compound & symmetry & case & observed & functional & ΔE$_f$ [eV/atom] \\
\hline
monoclinic Fe$_3$Ni$_4$As$_4$ & C2/m & - & - & r²SCAN & -0.15 \\
Lu5CuPb3 & P63/mcm & - & - & r²SCAN & -0.52 \\
monoclinic KTl$_2$FeF$_6$ & C2/m & - & - & r2SCAN+U & -2.49 \\
tetragonal LuO(SH) & P4/nmm & - & - & r2SCAN+rVV10 & -2.21 \\
monoclinic RbPtAuS$_2$ & C2/m & - & - & r2SCAN+rVV10 & -0.72 \\
orthorhombic RbPdAuS$_2$ & Fddd & spin-unpolarized & - & r2SCAN+rVV10 & -0.70 \\
orthorhombic AlOBr & Pmmn & - & - & GGA-PBE & -2.10 \\
tetragonal PmZnSbO & P4/nmm & - & - & GGA-PBEsol & -1.68 \\
Be2SeI2 & I-4m2 & - & - & r²SCAN & -0.73 \\
KPt2Al2 & I4/mmm & - & - & r²SCAN & -0.69 \\
trigonal NiRhCl$_6$ & P312 & - & - & r2SCAN+U & -0.79 \\
rhombohedral Cs$_2$BaEuI$_6$ & R3 & - & - & GGA-PBE & -1.66 \\
orthorhombic LaLuSe$_3$ & Cmcm & - & - & r2SCAN+rVV10 & -2.25 \\
KMoCl4 & Cmc21 & - & - & r2SCAN+U+rVV10 & -1.57 \\
monoclinic V$_3$O$_5$ & Cm & - & V3O5 (P2/c): formation enthalpy -1933 kJ/mol, or -2.5043 eV/atom (298 K) & r2SCAN+U & -2.50 \\
tetragonal Fe$_3$Co$_5$B$_2$ & P4/mbm & - & - & r²SCAN & -0.18 \\